First-principles data

Task: estimate the r2SCAN+rVV10 result for N2 adsorbed on GaN(0001), with OH on three in four of the top Ga atoms and H2O on the rest (coverage 0.95 per nm², intact) (remark: the slab has an unscreened polarization field; the surface is metastable, as it has a lower form).
Answer: shortest hydrogen bond (O-H···N, from the surface's H to the acceptor) 2.33 Å and largest change in N-N bond length on adsorption 0.000 Å